Computed values

Zirconium replacing tantalum (Zr_Ta) (site 1 of 2) in Ta₃V₂CN₄ [P-6m2] (substitution level 1/12) was studied in HSE06, where its N(E) within ~0.4 eV of E_F equals 0.333 states/eV per atom.

Within r2SCAN, gallium replacing cadmium (GaCd) in ordered Cd₀.₅Hg₀.₅S [I-42d] (substitution level 1/8) is found to have a length of lattice vector a of 5.898 Å, a unit cell dimension c of 11.77 Å, a mean dopant–neighbour distance over the 4 closest atoms of 2.325 Å and a relative change in mean atomic volume of -0.489 %.

Within r2SCAN, CoCuInBi (110) [Pmc2₁] (thickness t = 6.4 Å) (remark: doubtful: it includes the strain energy of another functional's geometry) is found to have an E_surf of 0.27 J m⁻².

Within LDA, a neutral silver-site vacancy (VAg) (next to 6 Ag and 6 In) in Ag₅In₄ [P-1] (periodic cell with 36 atoms) is found to have a N(E) within ~0.4 eV of E_F of 0.342 states/eV per atom.

Within BLYP, NbNiAs (001) [Pnma] (thickness t = 7.2 Å) is found to have a N(E) within ~0.2 eV of E_F of 0.604 states/eV per atom.

Within optB88-vdW, a (11-20) film of MgZn2P2 (about 8 Å thick (on the ordered crystal's own axes)) is found to have an E_vac − E_CBM of 3.69 eV.

Within r2SCAN, a neutral gold-site vacancy (VAu) in AuCu₃ [Pmmm] (periodic cell with 32 atoms) is found to have an average outward movement of the atoms coordinating the defect site of -0.060 Å and a maximum atomic displacement in the host lattice of 0.128 Å.

Ca₂CuF₈ [C2/m] was studied in HSE06, where its largest atomic spin magnetic moment equals 0.567 Bohr magnetons.

A thin film exposing the (100) face of Hf₂IrCo₂ (approximately 10 Å thick, indexed in the unit cell of the ordered structure) was studied in LDA, where its N(E) within ~0.2 eV of E_F equals 1.083 states/eV per atom, its spin polarisation of the electronic states near the Fermi level equals -26.23 % and its largest atomic spin magnetic moment equals 1.158 Bohr magnetons.

Within HSE06, MgLaPd₂Ge₂ (10-10) [P-3m1] (thickness t = 7.5 Å) is found to have a computed VBM–CBM gap of 0.00 eV.

Within TASK, ordered BaSe₀.₅Te₀.₅ (010) [Pmmn] (thickness t = 10.2 Å) is found to have an ionization potential of 4.19 eV.

Within PBEsol, In₂Ga₂BAs₅ (11-20) [R3m] (thickness t = 8.0 Å) is found to have an ionization potential of 4.90 eV.